| Crystal | Symmetry | Theory | Interband ε_2 averaged over 800–2500 nm |
|---|---|---|---|
| PdNb8Si2Sb4 | No. 121 | r2SCAN | 29 |
| strontium zinc germanide (Sr3Zn2Ge2) | No. 12 | r2SCAN | 14 |
| L10 MnPd | P4/mmm | r2SCAN | 20 |
| praseodymium ruthenium germanide (PrRuGe) | No. 129 | r2SCAN | 22 |
| silver tin selenide (Ag4Sn2Se5) | No. 166 | r2SCAN+rVV10 | 13 |
| scandium ruthenium iridium silicide (ScRuIrSi2) | No. 119 | r2SCAN | 20 |
| Sc8P3Se4 | C2/m | r2SCAN | 23 |
| Ba2SrPt2 | P4/mbm | r2SCAN | 19 |
| Ir2ZrIn | Pmmm | r2SCAN | 14 |
| HfIr2Pt intermetallic | No. 123 | r2SCAN | 25 |
| Sr4MgGa2 | R-3m | r2SCAN | 24 |
| MgNi6Sn6 intermetallic | No. 191 | r2SCAN | 40 |
| CoPtS4 | C2/m | r2SCAN+rVV10 | 16 |
| Pd4Pt4Sn intermetallic | No. 139 | r2SCAN | 53 |
| TaMnB4 | P6/mmm | r2SCAN | 24 |
| bismuth gold selenide (Bi2AuSe2) | No. 11 | r2SCAN+rVV10 | 15 |
| CaRh2IrGa4 intermetallic | No. 166 | r2SCAN | 27 |
| Cu2AgAu3 intermetallic | No. 123 | r2SCAN | 9.4 |
| iridium hafnium silicide (Ir2HfSi) | No. 63 | r2SCAN | 32 |
| Rh2ZrAl intermetallic | No. 139 | r2SCAN | 17 |
| Rh4Ir3Zn | C2/m | r2SCAN | 115 |
| YMo2Al4 | I4/mmm | r2SCAN | 32 |
| PrNiGa intermetallic | No. 62 | r2SCAN | 33 |
| AgAu2 | I41/amd | r2SCAN | 16 |
| BaSrZn2Ge2 | P-3m1 | r2SCAN | 11 |
| LuMnSi | Pnma | r2SCAN | 28 |
| Sc5Ru4Ga intermetallic | No. 123 | r2SCAN | 17 |
| Y3Ni2Al9 intermetallic | No. 71 | r2SCAN | 29 |
| Hf4AgIn5 intermetallic | No. 123 | r2SCAN | 22 |
| YScRh2 intermetallic | No. 123 | r2SCAN | 35 |
| calcium yttrium gold silicide (CaYAuSi3) | No. 69 | r2SCAN | 12 |
| lanthanum hafnium arsenide (La3HfAs4) | No. 65 | r2SCAN+rVV10 | 2.6 |